DFT-PBEsol run on hexagonal PtSc₆Se₂ (P-62m), (10-10) surface, 12.9 Å thick film finished: surface energy per unit area = 0.85 J/m²
DFT-PBEsol run on SrMg6La5 (Immm), (001) surface, 8.4 Å film finished: surface energy per unit area = 0.89 J/m²
r2SCAN+SOC run on orthorhombic PtMg₂Sr (Cmcm), (001) surface, 12.2 Å thick film (remark: doubtful: it includes the strain energy of another functional's geometry) finished: surface energy per unit area = 0.77 J/m²
DFT-PBEsol run on HfTiMn2Cu8Ga4 (I4/mmm) finished: atomic volume = 13.2 Å^3/atom
r2SCAN+SOC run on tetragonal Al₄Mo (I4/m), (100) surface, 9.8 Å thick film finished: density of electronic states g(E) within roughly 0.2 eV on either side of the Fermi level = 0.454 states/eV per atom
DFT (LDA) run on TiNbZn4 (F-43m), neutral Ti-on-Nb antisite, 24-atom cell, from the pure elements (remark: doubtful: it includes the strain energy of another functional's geometry) finished: energy of formation = -0.21 eV
DFT-HSE06 run on tetragonal MoAl₂O₆ (P4₂/mnm), (001) surface, 8.6 Å thick film finished: surface energy per unit area = 1.36 J/m²
TASK run on monoclinic Ga₆P₃As₂Sb (Pm), neutral vacancy on the arsenic sublattice (site 2 of 2), supercell size: 24 atoms (remark: doubtful) finished: net spin magnetization integrated over the cell = 0.333 μ_B, largest single-site spin moment (m_max) = 0.051 μ_B
DFT-PBEsol run on Ir4InSe8 (I-4m2), neutral In interstitial, 26-atom cell, from the pure elements finished: energy of formation = -0.50 eV
DFT-HSE06 run on trigonal Al₂GaN₂P (P3m1), (11-20) surface, 5.0 Å thick film finished: electron affinity = 3.82 eV
DFT-r2SCAN run on tetragonal NiCo₃Mn₄ (P4/mmm) finished: unit-cell parameter a = 2.858 Å, c = 11.47 Å, mass density = 8.073 g/cm^3, mean nearest-neighbour distance = 2.472 Å, minimum nearest-neighbour distance = 2.465 Å
DFT-r2SCAN run on tetragonal Ru₃VGe₂ (P4/mmm), (101) surface, 11.3 Å thick film finished: work function = 4.50 eV
HISS run on RbLiBr2 (P4/nmm), (001) surface, 9.6 Å film finished: theoretical electronic band gap = 5.50 eV
DFT-PBEsol run on rhombohedral Al₄Ga₃InP₈ (R3m), germanium substitutional on aluminum (site 2 of 4), 1/12 substitution (remark: doubtful) finished: net spin magnetization integrated over the cell = 0.250 μ_B, largest single-site spin moment (m_max) = 0.037 μ_B
DFT-PBEsol run on LaZrGe (I4/mmm), Ga substituting for Ge, 1 in 10 finished: ΔE_sub = 0.90 eV
TM run on monoclinic dipotassium pentaselenide (C2/m) finished: theoretical min. direct gap = 1.299 eV